Computed values

Crystal; Space group; System; Theory; Remark; Result
rhombohedral ordered Hg0.6Zn0.4S; R3m, rhombohedral; ε_biax = -1% in the (11-20) plane; HSE06; -; "lattice constant c 49.54 Å; density 6.368 g/cm³; mean nearest-neighbour distance 2.434 Å; minimum first-shell coordination distance d_min of S 2.325 Å; largest S–ligand distance in the first coordination shell 2.536 Å; strain component in the direction normal to (11-20) 0.987 %"
monoclinic Cs4ZnCdSb2H2; Pm, monoclinic; [001] axis strained uniaxially by -1%; PBEsol0; -; calculated lowest direct band-gap energy E_dir 2.570 eV
rhombohedral MgZn3SeTe3; R3m, rhombohedral; -; SG4; -; conduction-band effective mass 0.11 m_e
cubic Mn8C; Fm-3m, cubic; -; PBEsol; doubtful; "density 8.197 g/cm³; mean nearest-neighbour distance 2.022 Å; unit-cell edge length a 7.152 Å; average distance from the C site to its 6 nearest neighbors 1.876 Å"
orthorhombic AgAu4InSn2; Pmm2, orthorhombic; -; LDA; -; calculated energy band gap 0.0 eV
CuV2O6; P-1; +2% uniaxial strain along [001], other dimensions held; PBEsol; doubtful; conduction-band effective mass 3.07 m_e
hexagonal LaAgO2; P6_3/mmc, hexagonal; lattice fixed to that of GdAgO2; HSEsol; -; calculated lowest direct band-gap energy E_dir 4.117 eV
tetragonal TaMnNiRh; I-4m2, tetragonal; +1.5% axial strain along [001] at fixed cross-section; PBEsol; -; magnetization M 0.0 μ_B/atom
hexagonal TiNbGaC; P-6m2, hexagonal; -; PBEsol+DMFT; -; calculated energy band gap 0.0 eV
tetragonal CaNi2AlSi; I-4m2, tetragonal; -; r2SCAN; -; average DOS within approximately ±0.2 eV of the Fermi level 0.538 states/eV per atom
hexagonal ZnPbTi4N2; P-6m2, hexagonal; ε_biax = +0.8% in the (0001) plane; CHGNet 0.3.0 (machine-learned potential); -; atomic volume 15 A^3/atom
monoclinic AsAl3N3Sb; Cm, monoclinic; -; PBEsol; -; atomic volume 19 A^3/atom